Ti2GeN [P63/mmc]; OFR2; volume per atom: 12.6 Å³ per atom
plutonium diselenide [P4/nmm], +1% biaxial strain in the (001) plane; optB86b-vdW; electronic density of states near the Fermi level (within about 0.2 eV): 1.972 states/eV per atom; spin polarization near the Fermi level: 92.05 %; maximum local spin moment: 5.012 μ_B
intermetallic ZrPt6Al [P4/mmm]; PBEsol; c33: 351.6 GPa; c44: 124.5 GPa; polycrystalline Poisson's ratio ν (Hill average): 0.323; longitudinal sound velocity vl (polycrystalline): 4.678 km s⁻¹; transverse wave speed cT in a polycrystalline solid: 2.391 km s⁻¹; Debye temperature derived from elastic moduli: 321.5 K
Na3TeF [Pm-3m], +1% biaxial strain in the (001) plane; PET-MAD-S 1.6+D3(BJ) (machine-learned potential); total energy per atom referenced to zero strain: 1.108 meV per atom; average in-plane normal stress (+ tensile, − compressive): 0.922 GPa
ordered Cs2Rb0.5K0.5Sb [P-62m]; PBEsol; computed electronic band gap: 0.22 eV
intermetallic MnRh5Cu2 [I4/mmm], -0.8% biaxial strain in the (100) plane; r2SCAN; volume per atom: 13.1 Å³ per atom
vanadium digermanide [P6222], +2% biaxial strain in the (0001) plane, other dimensions held; r2SCAN (remark: doubtful: the average over energy may be far from the value at the Fermi level itself, and can even change the other way); electronic density of states near the Fermi level (within about 0.2 eV): 0.574 states/eV per atom
Ta4RuAu [P4/mmm]; SCAN (remark: doubtful: it includes the strain energy of another functional's geometry); ΔHf: -0.12 eV/atom
intermetallic PdCu15 [P-6m2]; SevenNet-0 (machine-learned potential); ΔHf: -0.02 eV/atom
CrTi2HfN4 [R3m], at 8 GPa; vdW-DF; electronic density of states near the Fermi level (within about 0.2 eV): 0.318 states/eV per atom; spin polarization near the Fermi level: -24.25 %; maximum local spin moment: 2.128 μ_B
strontium iron niobate [Fm-3m]; PBEsol+DMFT; computed electronic band gap: 2.33 eV; vs experiment: band gap 2.06 eV (cubic double perovskite)
beryllium mercury zinc selenide Be3HgZn3Se7 [R3m]; r2SCAN; volume per atom: 21.2 Å³ per atom
wurtzite mercury telluride; r2SCAN; calculated density: 7.647 g/cc; ⟨dNN⟩: 2.848 Å; lattice constant a: 4.645 Å; c lattice constant: 7.629 Å; minimum distance from Hg to any other atom: 2.848 Å; vs experiment: HgTe (coloradoite, F-43m): density 8.07 g/cm³ (natural mineral)
HfSnSe2Te2 [C2/m]; r2SCAN+rVV10; electronic density of states near the Fermi level (within about 0.2 eV): 0.405 states/eV per atom
NaGaCr2O8 [C2/m], +2.4% biaxial strain in the (100) plane; PET-MAD-S 1.6+D3(BJ) (machine-learned potential); volume per atom: 13.2 Å³ per atom
Mg3SnSi2O8 [C2/m], +1% biaxial strain in the (100) plane; evGW0@PBEsol; computed direct gap Eg,dir: 4.383 eV
C8H6Se2 [P21/c], on the lattice of C8H6S2; rVV10 (remark: without LO-TO splitting); highest phonon wavenumber at q = 0 (without LO–TO splitting): 3176 cm-1
intermetallic Pd4Ag [R-3m], +2% uniaxial strain along [11-20], other dimensions held; PBEsol; total energy per atom referenced to zero strain: 5.039 meV per atom; σ (uniaxial, tension positive): 4.979 GPa
YBrClI [P-1], -1% uniaxial strain along [010]; MACE-MPA-0+D3(BJ) (machine-learned potential); volume per atom: 30.6 Å³ per atom
intermetallic DyInCu3Au [R3m]; PBEsol; calculated density: 11.31 g/cc; ⟨dNN⟩: 2.707 Å; lattice constant a: 5.120 Å; c lattice constant: 12.91 Å; average distance from the In site to its 16 nearest neighbors: 3.065 Å
intermetallic HfScZn4 [P63mc]; r2SCAN; ΔHf: -0.29 eV/atom
intermetallic Nb3Ru4In [R-3m]; HSE12s; electronic density of states near the Fermi level (within about 0.2 eV): 0.630 states/eV per atom
Hf6NO [R-3]; PBEsol; calculated density: 13.55 g/cc; ⟨dNN⟩: 2.211 Å; lattice constant a: 5.515 Å; c lattice constant: 15.36 Å; average distance from the Hf site to its 2 nearest neighbors: 2.223 Å
cesium rubidium thallium iodide Cs2RbTl3I6 [C2/m], -3.6% biaxial strain in the (001) plane, other dimensions held; HSE06; computed electronic band gap: 3.86 eV